Formula & System & Functional & Remark & Change in adsorption energy from the clean surface (positive if weaker) [eV] \\
\hline
SiH3CH3 adsorbed on the silicon-terminated (112) face of tetragonal WSi2 already covered with 18.5 tungsten atoms per square nanometer & simulation cell of 1.24 nm² in the surface plane & optB88-vdW//rev-vdW-DF2 & the same calculation in rev-vdW-DF2 missed its lab check on clean surfaces; an adsorbed state may be short-lived; it may split as it lands; the layer is metastable; it binds differently on the clean surface & -2.40 \\
Al(C2H5)3 adsorbed on Al-terminated γ-TiAl(110) precovered with 3.7 N(CH3)2 per nm² & simulation cell of 1.37 nm² in the surface plane & optB88-vdW//rev-vdW-DF2 & the same calculation in rev-vdW-DF2 missed its lab check on clean surfaces; it may split as it lands; an adsorbed state may be short-lived; it binds differently on the clean surface & 0.27 \\
RhCl3 adsorbed on a MnP-type RhSi(011) slab (axes b < a < c), Si-terminated and precovered with 8.2 I per nm² & simulation cell of 1.58 nm² in the surface plane & optB88-vdW//rev-vdW-DF2 & the same calculation in rev-vdW-DF2 missed its lab check on clean surfaces; the layer rearranges into a higher form than its reference, and a lower one may exist; an adsorbed state may be short-lived; it may split as it lands & 2.16 \\
chd adsorbed on Mo(110) precovered with 8.0 Cl per nm² & 1.12 nm² cell, chd: 1,3-cyclohexadiene & rev-vdW-DF2 & this method missed its lab check on clean surfaces; it binds differently on the clean surface & 2.28 \\
H2O on Rh(211) with 1.7 preadsorbed MeCp ligands per nm² & simulation cell of 1.78 nm² in the surface plane & r2SCAN+rVV10//rev-vdW-DF2 & the same calculation in rev-vdW-DF2 missed its lab check on clean surfaces; the layer rearranges into a lower form than its reference; the slab's lower magnetic state isn't used; the clean surface's cell may differ in width & 0.13 \\
CH3CHOH on Ru(0001) with 1.9 preadsorbed MeCp ligands per nm² & simulation cell of 1.59 nm² in the surface plane & r2SCAN+rVV10//rev-vdW-DF2 & the same calculation in rev-vdW-DF2 missed its lab check on clean surfaces; the clean surface's cell may differ in width & 0.18 \\
Ru(CO)4 on Al-terminated RuAl(100) with 7.4 preadsorbed CO per nm² & simulation cell of 1.07 nm² in the surface plane & RPBE//rev-vdW-DF2 & the same calculation in rev-vdW-DF2 missed its lab check on clean surfaces; an adsorbed state may be short-lived; it may split as it lands & 1.76 \\
CH3CH2OH on Ir(111) with 2.9 preadsorbed CH2CHCH2 per nm² & simulation cell of 1.03 nm² in the surface plane & RPBE//rev-vdW-DF2 & the same calculation in rev-vdW-DF2 missed its lab check on clean surfaces; it binds differently on the clean surface & 0.33 \\
MoCl5 on Si-terminated Mo3Si(110) with 3.0 preadsorbed N(CH3)2 per nm² & simulation cell of 1.35 nm² in the surface plane & rev-vdW-DF2 & this method missed its lab check on clean surfaces; the layer rearranges into a higher form than its reference, and a lower one may exist; it may split as it lands & 0.58 \\
atomic H adsorbed on Co/Si-terminated CoSi(100) precovered with 3.2 Me-amd per nm² & 1.56 nm² cell, Me-amd: N,N'-dimethylacetamidinate & rev-vdW-DF2 & this method missed its lab check on clean surfaces; the layer rearranges into a lower form than its reference; the clean surface's cell may differ in width & -0.14 \\
Ni(CO)4 adsorbed on Ni-terminated δ-Ni2Si(100) (axes b < a < c) precovered with 3.8 CO per nm² & simulation cell of 1.05 nm² in the surface plane & r2SCAN+rVV10//rev-vdW-DF2 & the same calculation in rev-vdW-DF2 missed its lab check on clean surfaces; the layer rearranges into a higher form than its reference, and a lower one may exist; it may split as it lands; an adsorbed state may be short-lived & 0.36 \\
Co(CH2CHCH2)(CO)3(ads) on CoSi2(111) with Si termination and a precoverage of 16.1 Si/nm² & simulation cell of 1.49 nm² in the surface plane & rev-vdW-DF2 & this method missed its lab check on clean surfaces; it binds differently on the clean surface & -0.41 \\